First-principles data

At the r2SCAN level, Zr5GeSb3 [P63/mcm, No. 193] shows a first-step H2 uptake by mass of 0.53 %.